Calculated properties

With PET-MAD-S 1.6 (machine-learned potential), we obtain for SiO$_{2}$ (silicon dioxide) (P1) (-3.6% biaxial strain in the (001) plane, other dimensions held) an energy relative to the unstrained structure of 14.59 meV per atom and a mean biaxial stress (tension positive) of -3.414 GPa. With GGA-PBEsol, we obtain for Mg2SnSiO6 (R3) (-1.5% uniaxial strain along [0001]) an energy relative to the unstrained structure of 1.808 meV per atom and a uniaxial stress σ (positive in tension) of -3.548 GPa. With EAM (force field), we obtain for TiWAl6 (P4/mmm) (-0.8% biaxial strain in the (001) plane) (remark: doubtful: it relaxed to a cell whose proportions differ from the given one's by over 8%) an energy relative to the unstrained structure of 0.617 meV per atom and a mean biaxial stress (tension positive) of -0.754 GPa. With PBE+D3(BJ), we obtain for InTe (P-6m2) (+1.5% biaxial strain in the (0001) plane) an energy relative to the unstrained structure of 2.283 meV per atom and a mean biaxial stress (tension positive) of 0.727 GPa.